DFT-HSE06 run on H interstitial near the o-HfO₂(100)/a-SiO₂ interface, depth of 1.5 Å in amorphous SiO₂ from interface 2, 1 O neighbor(s) in charge state +1, 1 Hf and 1 Si neighbor(s) in charge state -1 (remark: one site in one model; a metastable level; the H stays a proton, with its electrons on the stack's own atoms; its depth differs with its charge; this method missed its lab check; includes rebonding) finished: vertical level above valence band of orthorhombic HfO2 (charge 0 to -1) = 6.05 eV, relaxation energy after the vertical transition (charge 0 to -1) = 3.34 eV, mass-weighted displacement ΔQ between the charge states (0/-1) = 12.6 amu^½ Å